| crystal | symmetry | case | functional | remark | result | measured |
|---|---|---|---|---|---|---|
| Ti₄Hf₂CN | P3̄m1 | - | LDA | - | DOS near EF (about ±0.2 eV) 0.785 states/eV per atom | - |
| lithium tin carbide LiSnC₃ | P4mm | cell parameters taken from LiSnO₃ | PBE | - | DOS near EF (about ±0.2 eV) 0.319 states/eV per atom | - |
| platinum telluride PtTe | R3̄m | - | PBEsol | - | DOS near EF (about ±0.2 eV) 0.472 states/eV per atom; mean Fermi velocity ⟨vF⟩ 8.434 10⁵ m/s | - |
| intermetallic NbWCo₆ | P6̄m2 | biaxial ε∥ = +2.4%, (0001) plane | LDA (VWN) | - | DOS near EF (about ±0.2 eV) 0.988 states/eV per atom | - |
| zirconium vanadium nitride ZrVN₂ | Pmm2 | cell parameters taken from NbVN₂ | PBEsol | - | DOS near EF (about ±0.2 eV) 0.665 states/eV per atom; mean Fermi velocity ⟨vF⟩ 2.474 10⁵ m/s | - |
| Ge₂Ga₂Te₅ | P3̄m1 | biaxial ε∥ = +1%, (0001) plane | rev-vdW-DF2 | doubtful | DOS near EF (about ±0.2 eV) 0.380 states/eV per atom; strain energy per atom 1.189 meV/atom | - |
| rock-salt InSe | Fm3̄m | - | rev-vdW-DF2 | - | DOS near EF (about ±0.2 eV) 0.516 states/eV per atom; mean Fermi velocity ⟨vF⟩ 8.176 10⁵ m/s; Hill-averaged shear modulus GH 16.54 GPa; aggregate Young's modulus Y (VRH) 44.85 GPa; E − E(R3m) 23.80 meV/atom; polycrystalline Poisson's ratio ν (Hill average) 0.356 | - |
| gold cadmium silicide AuCdSi | Fmmm | - | PBE | - | DOS near EF (about ±0.2 eV) 0.377 states/eV per atom | - |
| ordered Si₀.₅Ge₀.₂₅Sn₀.₂₅ | Pmma | uniaxially strained by +0.8% along [100] | PBE | - | DOS near EF (about ±0.2 eV) 0.088 states/eV per atom; strain energy per atom 0.267 meV/atom; applied uniaxial stress (σ > 0 for tension) 0.657 GPa | - |
| VSnS₃Se | P3m1 | - | LDA | - | DOS near EF (about ±0.2 eV) 0.420 states/eV per atom; spin polarization ratio near the Fermi energy 69.65 %; largest single-site spin moment (m_max) 1.011 μ_B | - |
| tungsten nitride WN | P6₃mc | - | r2SCAN+rVV10 | - | DOS near EF (about ±0.2 eV) 0.663 states/eV per atom; mean Fermi velocity ⟨vF⟩ 4.027 10⁵ m/s | - |
| InBSb₂ | P4̄m2 | biaxial ε∥ = +1%, (001) plane | PBE | doubtful | DOS near EF (about ±0.2 eV) 0.132 states/eV per atom | - |
| AlTlNP | P3m1 | - | LDA | - | DOS near EF (about ±0.2 eV) 0.478 states/eV per atom; mean Fermi velocity ⟨vF⟩ 5.092 10⁵ m/s | - |
| MgCAg₃ | Pm3̄m | cell parameters taken from MgCNi₃ | PBE | - | DOS near EF (about ±0.2 eV) 0.120 states/eV per atom | - |
| L12 FeNi₃ | - | - | LDA | - | DOS near EF (about ±0.2 eV) 0.699 states/eV per atom; mean Fermi velocity ⟨vF⟩ 3.345 10⁵ m/s; spin polarization ratio near the Fermi energy -59.03 %; largest single-site spin moment (m_max) 2.916 μ_B | ordered moment 2.97 μB (Cu3Au type, for Fe, ordered, neutron diffraction) |
| intermetallic Pt₅Ga₃ | Cmmm | 15 GPa | MS2 | - | DOS near EF (about ±0.2 eV) 0.328 states/eV per atom | - |
| strontium zirconium ruthenium oxide Sr₂ZrRuO₆ | Amm2 | 2 GPa | r²SCAN | doubtful | DOS near EF (about ±0.2 eV) 0.178 states/eV per atom; largest single-site spin moment (m_max) 1.204 μ_B | - |
| molybdenum niobium nitride MoNbN₂ | P4/mmm | - | SCAN | - | DOS near EF (about ±0.2 eV) 0.587 states/eV per atom; mean Fermi velocity ⟨vF⟩ 5.732 10⁵ m/s | - |
| intermetallic SrSn₂ | P6/mmm | cell parameters taken from SrGa₂ | r²SCAN | - | DOS near EF (about ±0.2 eV) 0.495 states/eV per atom; elastic constant C11 152.1 GPa; elastic constant C12 229.2 GPa; elastic constant C13 54.91 GPa; elastic constant C33 83.50 GPa; elastic constant C44 33.03 GPa | - |
| Mn3Fe3GaGe | P4mm | +0.75% biaxial strain in the (001) plane | PBE | - | DOS near EF (about ±0.2 eV) 0.720 states/eV per atom; spin polarization ratio near the Fermi energy 23.55 %; largest single-site spin moment (m_max) 2.116 μ_B; strain energy per atom 0.634 meV/atom; mean in-plane stress σ∥ (positive = tensile) 1.077 GPa | - |
| intermetallic RuNi₃ | Pmmn | - | PBEsol | - | DOS near EF (about ±0.2 eV) 1.810 states/eV per atom | - |
| rock-salt TiN | - | biaxial ε∥ = -3%, (001) plane | PBE | - | DOS near EF (about ±0.2 eV) 0.398 states/eV per atom; mean Fermi velocity ⟨vF⟩ 7.345 10⁵ m/s; strain energy per atom 40.71 meV/atom; mean in-plane stress σ∥ (positive = tensile) -23.84 GPa | - |
| gold gallium oxide AuGaO₂ | P4/mmm | - | LDA | doubtful: the average over energy may be far from the value at the Fermi level itself, and can even change the other way | DOS near EF (about ±0.2 eV) 0.427 states/eV per atom | - |
| InGaSTe₂ | - | two-dimensional crystal, cell parameters taken from InSbSTe₂ | LDA | - | DOS near EF (about ±0.2 eV) 0.452 states/eV per atom | - |
| intermetallic MgBi₂ | Cmcm | - | r²SCAN | doubtful | DOS near EF (about ±0.2 eV) 0.450 states/eV per atom | - |
| cobalt zinc telluride CoZnTe₂ | R3m | uniaxially strained by +1.5% along [11̄00] | PBEsol | - | DOS near EF (about ±0.2 eV) 0.685 states/eV per atom; mean Fermi velocity ⟨vF⟩ 3.475 10⁵ m/s; spin polarization ratio near the Fermi energy -11.50 %; largest single-site spin moment (m_max) 1.289 μ_B; strain energy per atom 0.812 meV/atom; applied uniaxial stress (σ > 0 for tension) 0.775 GPa | - |
| TaWS2Se2 | P3m1 | at 4 GPa | LDA | - | DOS near EF (about ±0.2 eV) 0.433 states/eV per atom | - |
| ordered NbS₁.₅Se₀.₅ | P3m1 | 1.5 GPa | PBEsol | - | DOS near EF (about ±0.2 eV) 0.885 states/eV per atom | - |
| TeMoO₆ | P4/mmm | - | MS2 | doubtful: the average over energy may be far from the value at the Fermi level itself, and can even change the other way | DOS near EF (about ±0.2 eV) 0.072 states/eV per atom | - |
| intermetallic NbAg | P4/nmm | - | PBE | - | DOS near EF (about ±0.2 eV) 0.799 states/eV per atom; mean Fermi velocity ⟨vF⟩ 4.007 10⁵ m/s | - |
| Cr | Im-3m | - | LDA | - | DOS near EF (about ±0.2 eV) 0.675 states/eV per atom; mean Fermi velocity ⟨vF⟩ 5.608 10⁵ m/s | - |
| Hf2CN | R-3m | +3% biaxial strain in the (11-20) plane | r²SCAN | - | DOS near EF (about ±0.2 eV) 0.227 states/eV per atom; mean Fermi velocity ⟨vF⟩ 8.994 10⁵ m/s; mean in-plane stress σ∥ (positive = tensile) 16.09 GPa | - |